Ta2NbVO10 [Amm2], molybdenum-on-tantalum substitution (Mo_Ta) (site 1 of 2), 1 of 4 replaced by DD-RSH-CAM (remark: doubtful) -> calculated max. energy gap near EF 1.712 eV
Ga5As4Sb [I-4] by GW (G0W0 from r²SCAN) -> calculated max. energy gap near EF 1.225 eV, calculated energy of the lowest unoccupied state relative to the highest occupied state 1.225 eV
ScHfTaO6 [P42nm], neutral tantalum vacancy defect (Vac_Ta), supercell of 36 atoms by optB88-vdW -> calculated max. energy gap near EF 2.578 eV, calculated energy of the lowest unoccupied state relative to the highest occupied state 0.380 eV
CaSi2O5 [P-1], boron-on-silicon substitution (B_Si) (site 2 of 5), 1 of 8 replaced by PBEsol (remark: doubtful: the cell isn't fully relaxed) -> calculated max. energy gap near EF 4.150 eV, calculated energy of the lowest unoccupied state relative to the highest occupied state 0.658 eV
In2Al5AsSb6 [Imm2] by HSE06 -> calculated max. energy gap near EF 1.270 eV, calculated energy of the lowest unoccupied state relative to the highest occupied state 1.270 eV
B7P2As3Sb2 [R3m] by MS-B86bl -> calculated max. energy gap near EF 0.542 eV, calculated energy of the lowest unoccupied state relative to the highest occupied state 0.542 eV
NaAlH4 [I41/a] by LDA -> calculated max. energy gap near EF 4.287 eV, calculated energy of the lowest unoccupied state relative to the highest occupied state 4.287 eV
ScGa3Al2N6 [R3], neutral gallium self-interstitial (Ga_i), supercell of 48 atoms by r²SCAN50 (remark: doubtful) -> calculated max. energy gap near EF 2.715 eV
InGa4AlN6 [R3] by HSEsol -> calculated max. energy gap near EF 2.923 eV, calculated energy of the lowest unoccupied state relative to the highest occupied state 2.923 eV
Zr3Ge2SiN8 [Imm2], Nb substituting for Zr (6-fold site), 1 in 6 by HSE06 (remark: doubtful) -> calculated max. energy gap near EF 1.201 eV
pyrite-type PbO2 [Pa-3], chromium-on-lead substitution (Cr_Pb), 1 of 8 replaced by HSE06 -> calculated max. energy gap near EF 0.386 eV, calculated energy of the lowest unoccupied state relative to the highest occupied state 0.386 eV, maximum spin magnetic moment on a single atom 2.089 μ_B; vs experiment: undoped PbO2 (β, P42/mnm): optical gap = 1.7 eV
CaMn2NAs [Cmcm] by r²SCAN0 -> calculated max. energy gap near EF 2.478 eV, calculated energy of the lowest unoccupied state relative to the highest occupied state 2.478 eV, maximum spin magnetic moment on a single atom 3.742 μ_B
MgZn3SeTe3 [Pmm2], neutral tellurium vacancy defect (Vac_Te) (next to 4 Zn), supercell of 32 atoms by PBEsol0 -> calculated max. energy gap near EF 2.843 eV, calculated energy of the lowest unoccupied state relative to the highest occupied state 2.843 eV
Na2HgBr4 [Cmmm], neutral antisite mercury on the sodium sublattice (Hg_Na), supercell of 28 atoms by DD-r²SCANH (remark: doubtful) -> calculated max. energy gap near EF 1.941 eV
Zn5STe4 [Cm], chlorine-on-tellurium substitution (Cl_Te) (site 2 of 2), 1 of 12 replaced by r²SCAN -> calculated max. energy gap near EF 1.495 eV, calculated energy of the lowest unoccupied state relative to the highest occupied state 0.000 eV
perovskite CaTiO3 [Pnma], strontium-on-calcium substitution (Sr_Ca), 1 of 8 replaced by HSE06 -> calculated max. energy gap near EF 3.963 eV, calculated energy of the lowest unoccupied state relative to the highest occupied state 3.963 eV; vs experiment: undoped CaTiO3 (Pnma): band gap = 3.5 eV (powder)